Simulation summary

With LDA, we obtain for cubic W6IrNi in Pm-3 (constrained to the Nb6IrNi lattice) a near-Fermi-level density of states (DOS, window half-width ≈ 0.2 eV) of 1.261 states/eV per atom.
With HSEsol, we obtain for hexagonal PrAuSn in P63mc a near-Fermi-level density of states (DOS, window half-width ≈ 0.2 eV) of 0.103 states/eV per atom, a spin polarization P close to the Fermi level of 69.73 % and a largest atomic spin magnetic moment of 2.010 μ_B.
Calculations on orthorhombic Mn2Co3Tl in Cmmm with BEEF-vdW yield a near-Fermi-level density of states (DOS, window half-width ≈ 0.2 eV) of 1.044 states/eV per atom, a spin polarization P close to the Fermi level of -1.90 % and a largest atomic spin magnetic moment of 3.109 μ_B.
Calculations on cubic MgSc2Ag in Fm-3m (constrained to the MgY2Ag lattice) with AM05 yield a near-Fermi-level density of states (DOS, window half-width ≈ 0.2 eV) of 1.277 states/eV per atom and an average Fermi velocity of 2.704 10⁵ m/s.
Calculations on Ba2SnBiO6 in Fm-3m with r²SCAN yield a near-Fermi-level density of states (DOS, window half-width ≈ 0.2 eV) of 0.110 states/eV per atom.
Calculations on LaZrNi4Ga2 in P-6m2 with HSE yield a near-Fermi-level density of states (DOS, window half-width ≈ 0.2 eV) of 0.530 states/eV per atom.
With r2SCAN+rVV10, we obtain for orthorhombic TaMoAuPt in Pmmm (constrained to the TaMoRhPt lattice) a near-Fermi-level density of states (DOS, window half-width ≈ 0.2 eV) of 0.907 states/eV per atom and an average Fermi velocity of 3.670 10⁵ m/s.
Calculations on monoclinic InGaAl2N3Sb in Pm with HSE yield a near-Fermi-level density of states (DOS, window half-width ≈ 0.2 eV) of 0.129 states/eV per atom.
With HSE06+D3(BJ), we obtain for vulcanite CuTe in Pmmn ((001) biaxial strain, ε∥ = +4.5%, ε⊥ = 0) (remark: doubtful) a near-Fermi-level density of states (DOS, window half-width ≈ 0.2 eV) of 0.355 states/eV per atom.
Calculations on tetragonal Cd2GeSiBi4 in I-4 (at p = 3 GPa) with PBEsol+D3(BJ) yield a near-Fermi-level density of states (DOS, window half-width ≈ 0.2 eV) of 0.073 states/eV per atom.
With GAM, we obtain for cubic MgPdCuSi in F-43m a near-Fermi-level density of states (DOS, window half-width ≈ 0.2 eV) of 0.254 states/eV per atom, an average Fermi velocity of 9.780 10⁵ m/s, a G_Hill of 64.38 GPa, an E_Hill of 168.1 GPa, a C11 of 183.6 GPa and a C12 of 123.9 GPa.
With LDA, we obtain for Ge3Si2C in P3m1 (+0.8% biaxial strain in the (11-20) plane) a near-Fermi-level density of states (DOS, window half-width ≈ 0.2 eV) of 0.095 states/eV per atom, a total energy per atom referenced to zero strain of 1.491 meV/atom and a mean in-plane normal stress in the tension-positive convention of 1.660 GPa.
With LDA, we obtain for cubic ordered Ba0.5Sr0.5 in Fd-3m a near-Fermi-level density of states (DOS, window half-width ≈ 0.2 eV) of 1.569 states/eV per atom and an average Fermi velocity of 2.345 10⁵ m/s.
With LDA, we obtain for orthorhombic TaMoAu2 in Cmmm (constrained to the TaMoIr2 lattice) a near-Fermi-level density of states (DOS, window half-width ≈ 0.2 eV) of 0.907 states/eV per atom and an average Fermi velocity of 3.845 10⁵ m/s.
With r2SCAN+rVV10, we obtain for TiNbAl2 in P4/mmm a near-Fermi-level density of states (DOS, window half-width ≈ 0.2 eV) of 0.558 states/eV per atom, an average Fermi velocity of 5.041 10⁵ m/s, an unscreened plasma energy averaged over polarisation directions of 5.255 eV, a bare in-plane plasma frequency ωp,ab of 5.089 eV, a Drude plasma frequency for light polarized along c of 5.572 eV and a ρ0λ averaged over transport directions of 10.54 10⁻¹⁶ Ω m².
With r²SCAN, we obtain for MoCo4Al3 in P4/mmm a near-Fermi-level density of states (DOS, window half-width ≈ 0.2 eV) of 0.342 states/eV per atom, a spin polarization P close to the Fermi level of 76.10 % and a largest atomic spin magnetic moment of 0.915 μ_B.
With r2SCAN+SOC, we obtain for orthorhombic NbTa2Mo3 in Amm2 (constrained to the NbW2Mo3 lattice) a near-Fermi-level density of states (DOS, window half-width ≈ 0.2 eV) of 0.598 states/eV per atom.
With HSE, we obtain for AuRh in P-6m2 a near-Fermi-level density of states (DOS, window half-width ≈ 0.2 eV) of 0.472 states/eV per atom, a spin polarization P close to the Fermi level of -54.52 % and a largest atomic spin magnetic moment of 1.426 μ_B.
With GGA-PBEsol, we obtain for Mn2OsSi in Pmmm (+2.4% biaxial strain in the (100) plane) (remark: doubtful) a near-Fermi-level density of states (DOS, window half-width ≈ 0.2 eV) of 0.500 states/eV per atom, an average Fermi velocity of 2.746 10⁵ m/s, a spin polarization P close to the Fermi level of 82.69 %, a largest atomic spin magnetic moment of 2.754 μ_B, a total energy per atom referenced to zero strain of 16.94 meV/atom and a mean in-plane normal stress in the tension-positive convention of 9.576 GPa.
Calculations on rhombohedral PdSnF6 in R-3 (-0.75% isotropic strain within the (0001) plane) with vdW-DF-cx yield a near-Fermi-level density of states (DOS, window half-width ≈ 0.2 eV) of 0.886 states/eV per atom.
With HSE, we obtain for hexagonal Ta2N in P-31m a near-Fermi-level density of states (DOS, window half-width ≈ 0.2 eV) of 0.246 states/eV per atom.
With r2SCAN+D3(BJ)-ATM+SOC, we obtain for tetragonal CaPtN in P4/mmm a near-Fermi-level density of states (DOS, window half-width ≈ 0.2 eV) of 0.328 states/eV per atom, an average Fermi velocity of 7.589 10⁵ m/s, an unscreened plasma energy averaged over polarisation directions of 5.628 eV, a bare in-plane plasma frequency ωp,ab of 1.535 eV, a Drude plasma frequency for light polarized along c of 9.502 eV and a ρ0λ averaged over transport directions of 12.17 10⁻¹⁶ Ω m².
With r2SCAN-L, we obtain for cubic NbPtIr4 in F-43m a near-Fermi-level density of states (DOS, window half-width ≈ 0.2 eV) of 1.237 states/eV per atom.
With N12, we obtain for monoclinic Ir2CoNi in C2/m ([100] axis strained by +1.5%, remaining dimensions unchanged) a near-Fermi-level density of states (DOS, window half-width ≈ 0.2 eV) of 1.494 states/eV per atom, an average Fermi velocity of 3.020 10⁵ m/s, a spin polarization P close to the Fermi level of -10.96 %, a largest atomic spin magnetic moment of 1.397 μ_B, a total energy per atom referenced to zero strain of 3.745 meV/atom and a uniaxial stress (+ tensile, − compressive) of 6.659 GPa.
Calculations on trigonal Ga2AlNAs2 in P3m1 (constrained to the In2AlNAs2 lattice) with LDA yield a near-Fermi-level density of states (DOS, window half-width ≈ 0.2 eV) of 0.123 states/eV per atom.
Calculations on tetragonal V7Cr in I4/mmm (+1.5% isotropic strain within the (001) plane) with r2SCAN-L yield a near-Fermi-level density of states (DOS, window half-width ≈ 0.2 eV) of 1.667 states/eV per atom, a total energy per atom referenced to zero strain of 4.948 meV/atom and a mean in-plane normal stress in the tension-positive convention of 3.932 GPa.
With GGA-PBEsol, we obtain for tetragonal BaCaAgAu2 in I-4m2 a near-Fermi-level density of states (DOS, window half-width ≈ 0.2 eV) of 0.466 states/eV per atom, an unscreened plasma energy averaged over polarisation directions of 4.099 eV, a bare in-plane plasma frequency ωp,ab of 3.569 eV, a Drude plasma frequency for light polarized along c of 4.992 eV, a ρ0λ averaged over transport directions of 19.85 10⁻¹⁶ Ω m² and an in-plane ρ0 × λ (⊥ c) of 25.36 10⁻¹⁶ Ω m².
With BLYP, we obtain for hexagonal ZrNiZnAl in P-6m2 a near-Fermi-level density of states (DOS, window half-width ≈ 0.2 eV) of 0.348 states/eV per atom.
Calculations on orthorhombic TiRhPt in Imm2 with GGA-PBEsol yield a near-Fermi-level density of states (DOS, window half-width ≈ 0.2 eV) of 1.092 states/eV per atom, an average Fermi velocity of 2.610 10⁵ m/s, an unscreened plasma energy averaged over polarisation directions of 4.599 eV and a ρ0λ averaged over transport directions of 9.334 10⁻¹⁶ Ω m².
Calculations on HfFe4Au in F-43m with GGA-PBEsol yield a near-Fermi-level density of states (DOS, window half-width ≈ 0.2 eV) of 1.024 states/eV per atom, a spin polarization P close to the Fermi level of -45.47 %, a G_Hill of 100.4 GPa, an E_Hill of 256.6 GPa, a C11 of 296.2 GPa and a C12 of 140.3 GPa.
With BLYP, we obtain for tetragonal MnFeZn4 in P4/mmm (-0.8% strain applied along the [100] axis) a near-Fermi-level density of states (DOS, window half-width ≈ 0.2 eV) of 0.553 states/eV per atom, a spin polarization P close to the Fermi level of -25.83 % and a largest atomic spin magnetic moment of 2.858 μ_B.
With WC, we obtain for monoclinic NbW4Mo in C2/m ([010] axis strained by +3%, remaining dimensions unchanged) a near-Fermi-level density of states (DOS, window half-width ≈ 0.2 eV) of 0.410 states/eV per atom, a total energy per atom referenced to zero strain of 19.73 meV/atom and a uniaxial stress (+ tensile, − compressive) of 12.83 GPa.